DFT results

crystal & space group & theory & peak figure of merit with holes at 900 K for the lattice scaled from 300 K \\
\hline
chalcopyrite zinc silicon phosphide & I$\bar{4}$2d & derived from AMSET without the carriers' screening of phonons (r2SCAN's bands fitted to HSE06's, with spin-orbit coupling), and from the phonons' Boltzmann equation (r2SCAN) & 0.456 \\
CdBe$_{2}$Se$_{3}$ & Cc & derived from AMSET without the carriers' screening of phonons (r2SCAN's bands fitted to HSE06's, with spin-orbit coupling), and from the phonons' Boltzmann equation (r2SCAN) & 0.286 \\
ordered CuIn$_{0.5}$Al$_{0.5}$Se$_{0.5}$S$_{1.5}$ & P1 & derived from AMSET without the carriers' screening of phonons (r2SCAN's bands fitted to HSE06's, with spin-orbit coupling), and from the phonons' Boltzmann equation (r2SCAN) & 0.8 \\